First-principles data

With r2SCAN+rVV10 with HSE06 band edges, we obtain for P$_{2}$O$_{5}$ (100) (Pnma)/BeS (110) (F-43m) a valence band lineup (P$_{2}$O$_{5}$ measured from BeS) of -5.07 eV and a conduction band lineup (P$_{2}$O$_{5}$ measured from BeS) of -1.54 eV.
Calculations on the junction between InAsP (P fraction 0.375) and InAlP (In fraction 0.75), coherently strained to (001)-oriented InAs$_{0.25}$P$_{0.75}$ with HSE06 with spin–orbit coupling yield a conduction band lineup (In$_{0.75}$Al$_{0.25}$P measured from InAs$_{0.625}$P$_{0.375}$) of 0.618 eV, a valence band lineup (InAs$_{0.625}$P$_{0.375}$ measured from In$_{0.75}$Al$_{0.25}$P) of 0.346 eV, a theoretical bandgap of InAs$_{0.625}$P$_{0.375}$ of 0.688 eV and a theoretical bandgap of In$_{0.75}$Al$_{0.25}$P of 1.65 eV.
With r2SCAN+rVV10, we obtain for C (0001) (P6$_{3}$/mmc) deposited on BeSe (111)A (F-43m), coincidence cell 2 a closest atomic contact across the interface of 3.47 Å and a dipole-induced potential shift at the interface of -0.271 eV.
Calculations on NbPd$_{3}$ (001) (I4/mmm) deposited on WSe$_{2}$ (0001) (P6$_{3}$/mmc) with r2SCAN+rVV10 yield a closest atomic contact across the interface of 2.50 Å and a dipole-induced potential shift at the interface of 0.414 eV.
With r2SCAN+rVV10 with HSE06 band edges, we obtain for the PtSTe/ZrNCl vdW heterojunction (remark: unreliable, as it has next to no gap) a conduction band lineup (PtSTe measured from ZrNCl) of 0.670 eV.
With r2SCAN with HSE06 band edges, we obtain for Cu on AlGaAs2(110) (remark: this method failed a lab check: a barrier's change between two contacts on one III–V crystal; this method failed a lab check: a barrier's change between two nitrides or other such compounds on Si or Ge) a barrier height Φ$_{Bn}$ of 0.824 eV and a barrier height Φ$_{Bp}$ of 0.915 eV.
Calculations on I-42d CuAlSe2(103) on I-42d CuGaS2(103), fit 3 with r2SCAN+rVV10 yield an interfacial work of separation of 1.76 J m-2, a closest atomic contact across the interface of 2.22 Å and a dipole-induced potential shift at the interface of -0.376 eV.
With HSE06 with r2SCAN's spin-orbit shift, we obtain for the CF/Bi$_{2}$Te$_{2}$Se vdW heterojunction a theoretical bandgap of CF of 4.91 eV.
Calculations on Cu(001) on HfO2(111) (baddeleyite structure) with r2SCAN+rVV10 yield an interface distance d$_{int}$ of 1.62 Å.
With r2SCAN meta-GGA, we obtain for an InLu/a-Al$_{2}$O$_{3}$ stack (remark: a learned potential made the glass; this method failed a lab check: effective work function on HfO₂) an effective workfunction Φ$_{eff}$ of 3.49 eV.
With r2SCAN+rVV10 with HSE06 band edges, we obtain for R-3m NaInS2(10-14) on R-3 SbI3(01-12) a valence band lineup (NaInS$_{2}$ measured from SbI$_{3}$) of -0.408 eV and a conduction band lineup (NaInS$_{2}$ measured from SbI$_{3}$) of 0.207 eV.
Calculations on Al (111) (Fm-3m) deposited on Na$_{2}$HgO$_{2}$ (001) (I4/mmm) with r2SCAN+rVV10 (remark: this method failed a lab check: work of separation) yield an interfacial work of separation of 1.88 J m-2.